Q: What does transition-state theory on HSE06-D3(BJ)//r²SCAN+rVV10 give for bis(tert-butylimido)bis(dimethylamido)molybdenum adsorbed on a full inhibitor layer of (dimethylamino)trimethylsilane (bound by SiMe3(NMe2) + H* → SiC3H9* + C2H7N; 2.8 per nm²) on amorphous SiO<sub>2</sub> surface with an OH density of 4.1 nm⁻² (A = 1.45 nm², P = 10 Pa) (remark: not checked against measurements; one patch of a glass that a learned potential made; the slab has a lower form; with estimated vibrations)?
A: The log10(θ) at adsorption-desorption equilibrium for the intact molecule, 250 °C, reactions ignored is -9.7.